DFT results

Crystal, Case, Functional, Remark, Result
low-density amorphous InGaZnO4 (4.75 g/cm³), "O atom (bonded to 2 In and 1 Zn; 3.50 Å from the defect) at an O vacancy (charge +2; the missing O was bonded to 1 In, 1 Ga and 1 Zn; nearest metals Zn at 1.7 Å, In at 2.3 Å, Ga at 2.3 Å, Ga at 3.3 Å and Zn at 3.5 Å)", r2SCAN meta-GGA, such values missed their lab check; a learned potential made the glass, ¹⁷O quadrupolar coupling constant C_Q -5.46 MHz; asymmetry parameter of the nuclear quadrupole interaction 0.88
amorphous In-Ga-Zn oxide (In:Ga:Zn = 3:1:2), "O atom (bonded to 2 In and 1 Ga at 1.83 to 2.15 Å), defect-free, quenched sample 4", HSE06 on r2SCAN geometries, such values missed their lab check; a learned potential made the glass, ¹⁷O quadrupolar coupling constant C_Q 5.80 MHz
amorphous oxide with a metal composition of In:Ga:Zn = 2:1:1, "O atom (bonded to 1 In, 1 Ga and 2 Zn; 3.03 Å from the defect) at an O vacancy holding one H (charge -1; as H on metal; the missing O was bonded to 3 In and 1 Zn; nearest metals Zn at 1.8 Å, In at 2.2 Å, In at 2.7 Å, In at 2.8 Å and In at 3.4 Å)", LAK on r2SCAN geometries, "such values missed their lab check; a learned potential made the glass; it may ionize in a larger cell; metals trap two of the electrons, and in HSE06 such forms are almost never as stable as charge +1", ¹⁷O quadrupolar coupling constant C_Q 2.37 MHz
amorphous indium zinc oxide with an atomic In:Zn ratio of 1:2, "O atom (bonded to 1 In and 3 Zn; 2.21 Å from the defect) at interstitial H (charge +1; as a hydroxyl; nearest metals Zn at 2.4 Å, Zn at 2.6 Å, Zn at 2.6 Å, In at 2.7 Å and Zn at 2.8 Å)", HSE06 on r2SCAN geometries, such values missed their lab check; a learned potential made the glass, ¹⁷O quadrupolar coupling constant C_Q 2.67 MHz
amorphous Ga2O3, "O atom (bonded to 3 Ga; 2.81 Å from the defect) (the lower in coupling of 2 such) at interstitial H (charge -1; as H on metal; nearest metals Ga at 1.6 Å, Ga at 2.2 Å, Ga at 2.5 Å, Ga at 2.6 Å and Ga at 3.2 Å)", HSE06 on r2SCAN geometries, such values missed their lab check; a learned potential made the glass; usually not the lowest form at this charge; includes a lasting rearrangement of the glass, ¹⁷O quadrupolar coupling constant C_Q 5.70 MHz
amorphous oxide with a metal composition of In:Ga:Zn = 1:4:1, "O atom (bonded to 3 Ga; 3.63 Å from the defect) at interstitial H (charge -1; as H on metal; nearest metals Ga at 1.6 Å, Ga at 1.7 Å, Ga at 2.9 Å, Ga at 3.1 Å and Ga at 3.2 Å)", r2SCAN meta-GGA, such values missed their lab check; a learned potential made the glass; usually not the lowest form at this charge, ¹⁷O quadrupolar coupling constant C_Q 5.20 MHz; asymmetry parameter of the nuclear quadrupole interaction 0.77
amorphous oxide with a metal composition of In:Ga:Zn = 1:2:1, "O atom (bonded to 1 In and 3 Zn; 2.80 Å from the defect) at interstitial H (charge +1; as a hydroxyl; nearest metals Ga at 2.4 Å, Ga at 2.4 Å, Zn at 2.4 Å, Ga at 2.7 Å and Zn at 2.9 Å)", HSE06 on r2SCAN geometries, such values missed their lab check; a learned potential made the glass, ¹⁷O quadrupolar coupling constant C_Q 1.49 MHz
amorphous oxide with a metal composition of In:Ga:Zn = 4:1:1, "O atom (bonded to 3 In and 1 Zn at 2.01 to 2.33 Å), defect-free, quenched sample 3", r2SCAN meta-GGA, such values missed their lab check; a learned potential made the glass, ¹⁷O quadrupolar coupling constant C_Q 2.11 MHz; asymmetry parameter of the nuclear quadrupole interaction 0.79
amorphous oxide with a metal composition of In:Ga:Zn = 1:3:6, "O atom (bonded to 1 In and 3 Zn; 3.42 Å from the defect) at an O vacancy (charge 0; the missing O was bonded to 1 In, 1 Ga and 2 Zn; nearest metals Ga at 1.7 Å, Zn at 1.7 Å, Zn at 1.9 Å, In at 2.8 Å and Ga at 3.5 Å)", LAK on r2SCAN geometries, such values missed their lab check; a learned potential made the glass, ¹⁷O quadrupolar coupling constant C_Q 3.42 MHz
amorphous In-Ga-Zn oxide (In:Ga:Zn = 2:3:1), "O atom (bonded to 2 In and 2 Zn at 1.97 to 2.09 Å), defect-free, quenched sample 1", r2SCAN with semicore states, such values missed their lab check; a learned potential made the glass, ¹⁷O quadrupolar coupling constant C_Q 2.70 MHz
amorphous oxide with a metal composition of In:Ga:Zn = 2:1:3, "O atom (bonded to 1 In, 1 Ga and 2 Zn; 3.95 Å from the defect) at interstitial H (charge +1; as a hydroxyl; nearest metals Zn at 2.5 Å, Zn at 2.5 Å, In at 2.7 Å, Zn at 2.7 Å and In at 3.0 Å)", r2SCAN meta-GGA, such values missed their lab check; a learned potential made the glass, ¹⁷O quadrupolar coupling constant C_Q -2.41 MHz; asymmetry parameter of the nuclear quadrupole interaction 0.60
amorphous indium gallium oxide with an atomic In:Ga ratio of 3:1, "O atom (bonded to 2 In and 2 Ga; 2.63 Å from the defect) at interstitial H (charge -1; as H on metal; nearest metals In at 1.8 Å, In at 1.9 Å, Ga at 2.8 Å, Ga at 3.2 Å and In at 3.5 Å)", HSE06 on r2SCAN geometries, such values missed their lab check; a learned potential made the glass; usually not the lowest form at this charge, ¹⁷O quadrupolar coupling constant C_Q 3.07 MHz
amorphous In2O3, "O atom (bonded to 3 In; 3.19 Å from the defect) at interstitial H (charge -1; as a hydroxyl; nearest metals In at 2.7 Å, In at 2.8 Å, In at 2.9 Å, In at 3.0 Å and In at 3.1 Å)", r2SCAN meta-GGA, "such values missed their lab check; a learned potential made the glass; it may ionize in a larger cell; metals trap two of the electrons, and in HSE06 such forms are almost never as stable as charge +1", ¹⁷O quadrupolar coupling constant C_Q 3.24 MHz; asymmetry parameter of the nuclear quadrupole interaction 0.36
amorphous indium gallium oxide with an atomic In:Ga ratio of 1:1, "O atom (bonded to 3 In and 1 Ga; to 2 In and 1 Ga without the defect; 3.07 Å from the defect) at an O vacancy holding one H (charge +1; as H on metal; the missing O was bonded to 1 In and 2 Ga; nearest metals Ga at 1.8 Å, Ga at 2.2 Å, In at 2.5 Å, Ga at 2.8 Å and In at 3.6 Å)", r2SCAN meta-GGA, such values missed their lab check; a learned potential made the glass, ¹⁷O quadrupolar coupling constant C_Q 3.33 MHz; asymmetry parameter of the nuclear quadrupole interaction 0.27
amorphous oxide with a metal composition of In:Ga:Zn = 5:1:3, "O atom (bonded to 3 In; to 4 In without the defect; 2.99 Å from the defect) at interstitial H (charge -1; as a hydroxyl; nearest metals Ga at 2.4 Å, Ga at 2.6 Å, Zn at 2.6 Å, In at 2.7 Å and In at 2.8 Å)", HSE06 on r2SCAN geometries, "such values missed their lab check; a learned potential made the glass; it may ionize in a larger cell; metals trap two of the electrons, and in HSE06 such forms are almost never as stable as charge +1; includes a lasting rearrangement of the glass", ¹⁷O quadrupolar coupling constant C_Q 6.42 MHz
amorphous In-Zn oxide (In:Zn = 1:1), "O atom (bonded to 1 In and 3 Zn; 3.32 Å from the defect) at interstitial H (charge -1; as H on metal; nearest metals Zn at 1.7 Å, Zn at 1.8 Å, In at 2.8 Å, Zn at 2.9 Å and Zn at 3.1 Å)", r2SCAN meta-GGA, such values missed their lab check; a learned potential made the glass; usually not the lowest form at this charge, ¹⁷O quadrupolar coupling constant C_Q -1.67 MHz; asymmetry parameter of the nuclear quadrupole interaction 0.82
amorphous oxide with a metal composition of In:Ga:Zn = 4:2:3, "O atom (bonded to 1 In, 1 Ga and 1 Zn; 3.96 Å from the defect) at an O vacancy (charge 0; the missing O was bonded to 1 In, 1 Ga and 1 Zn; nearest metals Ga at 1.5 Å, Zn at 1.6 Å, In at 2.1 Å, In at 3.2 Å and In at 3.4 Å)", r2SCAN meta-GGA, such values missed their lab check; a learned potential made the glass, ¹⁷O quadrupolar coupling constant C_Q 5.55 MHz; asymmetry parameter of the nuclear quadrupole interaction 0.55
amorphous oxide with a metal composition of In:Ga:Zn = 1:1:2, "O atom (bonded to 1 Ga and 2 Zn; 3.44 Å from the defect) at an O vacancy holding one H (charge -1; as H on metal; the missing O was bonded to 2 Ga and 1 Zn; nearest metals In at 1.8 Å, Zn at 2.1 Å, Ga at 2.7 Å, In at 3.0 Å and Ga at 3.1 Å)", HSE06 on r2SCAN geometries, "such values missed their lab check; a learned potential made the glass; it may ionize in a larger cell; metals trap two of the electrons, and in HSE06 such forms are almost never as stable as charge +1", ¹⁷O quadrupolar coupling constant C_Q 5.67 MHz
amorphous In-Ga-Zn oxide (In:Ga:Zn = 1:1:4), "O atom (bonded to 1 In and 3 Zn; 2.61 Å from the defect) at interstitial H (charge -1; as a hydroxyl; nearest metals Zn at 2.2 Å, Zn at 2.4 Å, Zn at 2.4 Å, Ga at 2.6 Å and In at 2.9 Å)", HSE06 on r2SCAN geometries, "such values missed their lab check; a learned potential made the glass; it may ionize in a larger cell; metals trap two of the electrons, and in HSE06 such forms are almost never as stable as charge +1", ¹⁷O quadrupolar coupling constant C_Q -1.69 MHz
amorphous indium gallium oxide with an atomic In:Ga ratio of 2:1, "O atom (bonded to 1 In and 3 Ga; 3.92 Å from the defect) at an O vacancy holding one H (charge +1; as H on metal; the missing O was bonded to 2 In and 1 Ga; nearest metals Ga at 1.9 Å, In at 2.0 Å, In at 2.1 Å, Ga at 3.4 Å and In at 3.6 Å)", LAK on r2SCAN geometries, such values missed their lab check; a learned potential made the glass, ¹⁷O quadrupolar coupling constant C_Q 2.37 MHz
amorphous gallium zinc oxide with an atomic Ga:Zn ratio of 2:1, "O atom (bonded to 3 Ga at 1.86 to 1.92 Å) (the highest in coupling of 3 such), defect-free, quenched sample 1", LAK on r2SCAN geometries, such values missed their lab check; a learned potential made the glass, ¹⁷O quadrupolar coupling constant C_Q 5.92 MHz
amorphous oxide with a metal composition of In:Ga:Zn = 2:2:1, "O atom (bonded to 1 In, 1 Ga and 2 Zn at 1.84 to 2.39 Å), defect-free, quenched sample 4", r2SCAN with semicore states, such values missed their lab check; a learned potential made the glass, ¹⁷O quadrupolar coupling constant C_Q -3.16 MHz
amorphous oxide with a metal composition of In:Ga:Zn = 2:1:2, "O atom (bonded to 1 In, 1 Ga and 1 Zn; to 1 In, 1 Ga and 2 Zn without the defect; 3.17 Å from the defect) at an O vacancy holding one H (charge +1; as H on metal; the missing O was bonded to 3 In and 1 Zn; nearest metals Zn at 1.8 Å, In at 2.2 Å, In at 2.4 Å, In at 2.6 Å and In at 3.2 Å)", r2SCAN meta-GGA, such values missed their lab check; a learned potential made the glass, ¹⁷O quadrupolar coupling constant C_Q -3.69 MHz; asymmetry parameter of the nuclear quadrupole interaction 0.64
amorphous Ga-Zn oxide (Ga:Zn = 1:2), "O atom (bonded to 2 Ga and 1 Zn; 2.92 Å from the defect) at an O vacancy holding two H (charge 0; as two H on metals; the missing O was bonded to 2 Ga and 1 Zn; nearest metals Ga at 1.8 Å, Zn at 2.0 Å, Zn at 2.5 Å, Zn at 2.6 Å and Zn at 3.5 Å)", r2SCAN meta-GGA, such values missed their lab check; a learned potential made the glass; includes a lasting rearrangement of the glass, ¹⁷O quadrupolar coupling constant C_Q 5.26 MHz; asymmetry parameter of the nuclear quadrupole interaction 0.44
amorphous indium zinc oxide with an atomic In:Zn ratio of 1:3, "O atom (bonded to 1 In and 3 Zn; 3.47 Å from the defect) at an O vacancy (charge 0; the missing O was bonded to 2 In and 2 Zn; nearest metals Zn at 1.6 Å, In at 2.0 Å, Zn at 2.2 Å, In at 2.6 Å and Zn at 2.7 Å)", HSE06 on r2SCAN geometries, such values missed their lab check; a learned potential made the glass; it may ionize in a larger cell, ¹⁷O quadrupolar coupling constant C_Q -1.79 MHz